a free-standing (011) film of 7 cation layers cut from non-polar orthorhombic (Pbcn) HfO2, indexed on a 4.9 × 5.7 × 5.2 Å cell, bare
functional: r2SCAN+rVV10
remark: not checked against measurements
spacing between cation layers 1 and 2 (counted from the surface, mean of both faces): 1.564 Å
spacing between cation layers 2 and 3 (counted from the surface, mean of both faces): 1.942 Å
spacing between cation layers 3 and 4 (counted from the surface, mean of both faces): 1.954 Å

free-standing ZrO₂ slab (parent phase: monoclinic P21/c, orientation: (111), cation layers: 5), double-sided H₂O adsorption, 3 per side per 49 Å² cell
functional: r2SCAN+rVV10
remark: not checked against measurements
spacing between cation layers 1 and 2 (counted from the surface, mean of both faces): 2.851 Å
spacing between cation layers 2 and 3 (counted from the surface, mean of both faces): 2.846 Å